| compound | space group | method | remark | energy relative to the composition-weighted average of Ba5Ta4O15 and Sr5Ta4O15 in their P-3m1 forms [meV/atom] |
|---|---|---|---|---|
| trigonal BaSr4Ta4O15 | P3m1, No. 156 | PBEsol | doubtful: the cell and its end members may not have kept one structure | -1.722 |